When an isolated sheet of HfSe2 is calculated with DFT (LDA), the theoretical bandgap energy is 0.3 eV.